Calculated properties

slab model of the monoclinic HfO2 (011) surface (P21/c, free-standing, 8 cation layers), 3 HCl adsorbed on each surface per 37 Å² cell / r²SCAN on r²SCAN+rVV10 geometries (remark: not checked against measurements) / surface energy (mean of both faces, relative to the crystal and free HCl at 0 K): -0.23 J/m2 / energy relative to the bulk monoclinic (P21/c) phase and free HCl at 0 K: -67.5 meV per cation / energy change from the bare film (per HCl taken up, negative if favorable): -1.538 eV
PtAl (P213, #198), free-standing (110) slab, 0.69 nm thick,, 12 atomic planes, both surfaces ending in Al 0.65 Å above the adjacent Al/Pt plane as cut, [1-10] transport direction, at 300 K / PBEsol + non-self-consistent spin-orbit coupling on rescaled r²SCAN geometries (remark: not checked against measurements) / ballistic conductance per width (Fermi level shifted by -0.2 eV): 4.64 G₀/nm / ballistic conductance per width (Fermi level shifted by -0.1 eV): 4.29 G₀/nm / ballistic conductance per width (Fermi level shifted by +0.1 eV): 4.53 G₀/nm / ballistic conductance per width (Fermi level shifted by +0.2 eV): 4.22 G₀/nm
Pt_2 on bare wz-ZnO(10-10), not reacted with the substrate / GGA-PBEsol (remark: the same calculation in r2SCAN+rVV10 missed its lab check) / energy of the heaped or upright form less the flat-lying form: 0.91 eV
hydroxyl-covered monoclinic ZrO2(-111) with a bridging OH density of 4.5 × 10¹⁴ cm⁻², C atom (bonded to 3 H and C) of intact adsorbed acetic acid, adsorbate coverage of 0.75 per nm² / HSE06 ΔSCF on r²SCAN+rVV10 geometries (remark: not checked against measurements; at best metastable, as a reacted form is lower; a bond of the surface opens) / core-level C 1s binding-energy shift (relative to C bonded to 3 H and C in gaseous AcOH): -1.28 eV
Zr7P4 (C2/m, #12), r2SCAN-relaxed structure, b < c < a / HSE06 + Boltzmann transport with a constant mean free path (remark: not checked against measurements) / transverse orbital magnetoresistance Δρ/ρ (averaged over three axes, with field times mean free path at 100 T nm): 3.7 % / transverse orbital magnetoresistance Δρ/ρ (averaged over three axes, with field times mean free path at 1000 T nm): 91 % / longitudinal orbital magnetoresistance Δρ/ρ (averaged over three axes, with field times mean free path at 100 T nm): 1.9 % / longitudinal orbital magnetoresistance Δρ/ρ (averaged over three axes, with field times mean free path at 1000 T nm): 31 %
the reaction MoO2(CH3)Cl* + H* → MoO2Cl* + CH4* on Mo(110) / RPBE//rev-vdW-DF2 (remark: the saddle is only one stage's, and another may be higher; DFT didn't follow the whole path) / activation barrier from the separately adsorbed reactants: 0.77 eV
Ir(CH3C(O)CC(CH3)O)* → Ir* + CH3C(O)CC(CH3)O* on Ir(211) / optB88-vdW//rev-vdW-DF2 (remark: the same calculation in rev-vdW-DF2 missed its lab check; no saddle, and the path may rise further) / energy of the proposed path's top above the adsorbed reactant: 0.39 eV
Ru(0001), with a quarter layer of O in hcp hollows (2×2), surface Ru atom (bonded to 9 Ru, and to F of the adsorbate; 1.2 Å below the adsorbate-free surface's top heavy atom; one of 3 alike) beside reacted CF (split into CO (with O from the slab, on Ru) and F (on Ru)), coverage 0.99 per nm² / r²SCAN on r²SCAN+rVV10 geometries (remark: other products may be lower) / Bader charge of Ru (ground state): 0.14 e / Bader charge of Ru (with the core hole, counting its charge): -0.15 e / range of the initial-state Ru 3d5/2 shifts over the like atoms (highest less lowest): 0.18 eV
the aqueous reaction HF + Si(OH)3(OSiF2(OH)) → SiF2(OH)2 + SiF(OH)3, undissociated molecules at 1 mol/L in pure water, no explicit solvent / ωB97M-V/SMD//B3LYP-D4 (remark: checked against only a few measurements; the continuum hydrates HF too weakly) / Gibbs energy of reaction at 25 °C: -36.7 kJ/mol / electronic energy of reaction: -22.7 kJ/mol
the aqueous cleavage of the Si-O bond of Si(OSiH3)F2-OSiH3 (a cluster model of SiO2) by water (helped by H3PO4), 3 further explicit waters, etchant at 1 mol/L, an alternative to the lowest path found, associative path / LC-ωPBE-D3(BJ)/SMD//B3LYP-D4 (remark: this method missed its lab check) / Gibbs energy barrier at 25 °C (largest rise from the reactants or any minimum reached first): 66.6 kJ/mol
the gas-phase ligand exchange RuF5 + Si2H6 → RuHF4 + SiH3SiH2F / ωB97X-D3(BJ) / reaction entropy at 298 K and 1 bar: 18.8 J/(mol K) / zero-point contribution to the reaction enthalpy: 1.7 kJ/mol
beta-Si3N4 (0001) (clean surface), surface Si atom (bonded to 3 N, and to O of the adsorbate; 1.7 Å below the adsorbate-free surface's top heavy atom; one of 2 alike) beside reacted O3 (split into O (on Si) and O2 (on N and Si)), adsorbate coverage of 0.67 per nm² / PBEsol ΔSCF on r²SCAN+rVV10 geometries (remark: its lab check passed, but had no case like this; the surface is metastable, as it has a lower form; other products may be lower) / core-level Si 2p3/2 binding energy (from the vacuum level of the adsorbate-free surface, calibrated to one measured line): 107.14 eV / core-level Si 2p3/2 binding-energy shift (relative to the substrate's own line): 0.41 eV
Br atom transfer from adsorbed SiBr3 to the Si-terminated Mo3Si(110) surface, leaving SiBr2* / r²SCAN+rVV10//rev-vdW-DF2 (remark: not checked against measurements) / reaction energy (each species adsorbed separately): -0.02 eV
interstitial O in amorphous InGaZnO4, at a site where it rests at charge 0 as a peroxide ion, with O bonded to Zn at 1.97 Å, Zn at 2.02 Å, In at 2.52 Å, and O bonded to Ga at 1.92 Å, In at 2.23 Å / HISS (remark: a learned potential made the glass; not checked against measurements, and a related check on crystals missed; a single hole may be bound too weakly; one site in one model; a lower form of another sort isn't counted) / effective correlation energy U: -1.11 eV
alpha-gallium(III) nitride, V_Ga-Al_Ga associate, charge -1, spin 1, about C1 symmetry, nucleus: Ga with 4 N at 1.92 to 1.96 Å, 1.92 Å from the atom with the most spin, the 3rd highest in isotropic coupling's size of 3 such / DD-PBE0 on HSE06 geometries (remark: the isotropic part lacks core polarization) / isotropic ⁶⁹Ga hyperfine coupling a: -47.1 MHz / axial ⁶⁹Ga hyperfine coupling b (A∥ = a + 2b): 0.59 MHz
gaseous RuO2F2, name: difluorodioxoruthenium / ωB97M-V//ωB97X-D3(BJ) / electronic energy of the triplet relative to the singlet: 0.29 eV
net ALD reaction TiCl4(g) + 3 SiH3N(CH3)2(g) → TiSi(s) + 3 H2(g) + 2 SiCl2(g) + 3 HN(CH3)2(g) / CCSD(T) with measured sublimation enthalpies and rev-vdW-DF2's formation energy of the solid / reaction enthalpy at 298 K: 3.38 eV
AlP (F-43m), 30° Shockley partial, Burgers vector 1/6⟨112⟩, line along ⟨110⟩, glide plane (111), core structure: glide set, with its core atoms paired along the line, dipole array with cores 19 Å apart / dielectric-dependent r²SCAN hybrid on r²SCAN geometries (remark: the same calculation in HSE06 missed its lab check) / highest filled level above the bulk valence band (over both cores, with a bulk gap of 2.58 eV): 1.10 eV / lowest empty level above the bulk valence band (over both cores, with a bulk gap of 2.58 eV): 2.55 eV
rutile germanium oxide, Ru_i defect / DD-RSH-CAM (remark: a lower state may be missing; less sure for a partly filled d or f shell; the host's gap may be too wide; this method missed its lab check) / transition level above valence band (+4/+3): 1.47 eV / transition level below conduction band (+4/+3): 3.76 eV / transition level above valence band (+3/+2): 2.60 eV / transition level below conduction band (+3/+2): 2.63 eV / transition level above valence band (+2/+1): 4.98 eV / transition level below conduction band (+2/+1): 0.25 eV
Hf5GaSn3 (P63/mcm, #193), crystal structure from r2SCAN / r²SCAN / product ρλ of resistivity and mean free path (constant mean free path, along a): 29.7 ×10⁻¹⁶ Ω m² / product ρλ of resistivity and mean free path (constant mean free path, along c): 12.6 ×10⁻¹⁶ Ω m² / product ρλ of resistivity and mean free path (constant mean free path, from the conductivity's mean over directions): 20.4 ×10⁻¹⁶ Ω m²
AlN(10-10), with one F on each top Al and one H on each top N, after adsorbing 2.2 HF per nm², 0.93 nm² surface cell / r²SCAN+rVV10 (remark: a rebuilt layer, which a real surface needn't reach) / mean Bader charge before the modification (lifted surface N bonded to 1 H of the added atoms): -2.09 e / mean Bader charge after the modification (lifted surface N bonded to 1 H of the added atoms): -1.24 e
the aqueous conversion of [Sc(HO2)3(H2O)3] (dodecahedral, singlet, ligand bound by 3 O and 2 OH, protonated at O and coordinated O ×2) to [Sc(HO2)3(H2O)] (pentagonal bipyramidal, singlet, ligand bound by 3 O and 3 OH, protonated at coordinated O ×3), balanced by liquid water; ligand, in any protonation state: peroxide / ωB97M-V/SMD//B3LYP-D4 with 12 explicit outer waters and a learned potential's vibrations (remark: not checked against measurements; unsure by about 10 kJ/mol) / standard Gibbs energy change at 25 °C: 3.0 kJ/mol
RhZn13 (C2/m, #12), DFT structure at the r2SCAN level, a axis longest and c shortest / LAK + Boltzmann transport with a constant mean free path (remark: the same calculation in r2SCAN missed its lab check; a component's sign depends on the scattering that is assumed) / ordinary weak-field Hall coefficient at 295 K (negative if electron-like) (averaged over directions): 0.997 ×10⁻¹⁰ m³/C
gas-phase oxidative addition Ir(EtCp) + NH3 → IrH(EtCp)(NH2) / ωB97M-V//ωB97X-D3(BJ) (remark: this method missed its lab check on transition metals' reaction enthalpies; strong spin-orbit coupling is left out) / reaction enthalpy at 298 K: -293.6 kJ/mol / Gibbs energy of reaction at 100 °C and 1 bar: -227.7 kJ/mol / Gibbs energy of reaction at 200 °C and 1 bar: -209.8 kJ/mol / Gibbs energy of reaction at 300 °C and 1 bar: -192.0 kJ/mol / Gibbs energy of reaction at 400 °C and 1 bar: -174.4 kJ/mol